formula	symmetry	system	method	remark	result
MnFe₂SiGe	No. 6	-	HSE06	-	density of electronic states g(E) within roughly 0.4 eV on either side of the Fermi level 0.345 states/eV per atom; spin polarization near the Fermi level -26.47 %; maximum local spin moment 3.921 Bohr magnetons
Ga₄NPAs₂	No. 115	-	SOGGA11	-	V/N 18.9 A^3/atom
W₃Se₃S₂Te	No. 8	+2.25% [100]/[010] shear strain	MACE-MPA-0+D3(BJ) (machine-learned potential)	-	E_strained − E_unstrained 2.470 meV/atom; shear stress 1.753 GPa
WMo₃S₆Se₂	No. 44	external pressure of 2 GPa	GFN1-xTB (tight binding)	doubtful: it relaxed to a cell whose proportions differ from the given one's by over 8%	V/N 17.4 A^3/atom
GeH₃Cl	No. 36	external pressure of 4 GPa	HSE06+D3	-	calculated Eg 5.90 eV
Hf₂Nb₂WC₅	No. 160	under biaxial strain of +0.8% in the (0001) plane	PBEsol	-	V/N 11.4 A^3/atom
Ge₃Si₃N₈	No. 5	-	GW (G0W0@r2SCAN)	-	calculated smallest valence-to-conduction band gap at the same k-point 5.126 eV
Be2STe	Pmc21	-	PBEsol	doubtful	me* 0.38 m_e